Simulation summary

[rev-vdW-DF2] TiMo3S6Te2 [P3m1]: calculated bandgap = 0.00 eV
[r2SCAN] CdGaSbTe [R3m, #160], (0001) in-plane biaxial strain of +0.75%: calculated minimum direct band gap = 0.187 eV
[PET-MAD-S 1.6 (machine-learned potential)] CdInGaSe2Te2 [C2, #5]: atomic volume = 31.3 Å³/atom
[PBEsol] LiAuF4 [I4/mcm]: mh* (harmonic average over directions) = 1.953 m0
[r2SCAN] CdHg2Te3 [Cmc21, #36]: atomic volume = 35.4 Å³/atom
[MACE-MPA-0+D3(BJ) (machine-learned potential)] Cd3ZnO4 [P-43m, #215], (110) in-plane biaxial strain of +1%: atomic volume = 15.5 Å³/atom
[HSE12s] platinum monogermanide [P4/nmm, #129]: electronic density of states near the Fermi level (within about 0.2 eV) = 0.135 states/eV per atom
[r2SCAN] Zn3HgSSe2Te [Pmm2]: theoretical density = 5.965 g/cc, mean NN distance = 2.441 Å, a = 4.133 Å, lattice constant b = 8.212 Å, cell parameter along the c axis = 5.860 Å, avg. distance from Hg to its 4 NNs = 2.626 Å
[PBEsol] CdAs2 [I4122], -3% biaxial strain in the (001) plane: strain perpendicular to the (001) plane = 2.674 %
[OFR2] Hf3NbN4 [I4/mmm, #139]: electronic density of states near the Fermi level (within about 0.2 eV) = 0.380 states/eV per atom
[SCAN] Ti2MnB6 [R-3m]: electronic density of states near the Fermi level (within about 0.2 eV) = 0.331 states/eV per atom, spin polarization ratio near the Fermi energy = 63.52 %, largest atomic spin magnetic moment = 2.963 Bohr magnetons
[MACE-MPA-0 (machine-learned potential)] SrCaMn4P4 [Cmmm] (remark: doubtful: it relaxed to a cell whose proportions differ from the given one's by over 8%): ΔHf = -0.82 eV per atom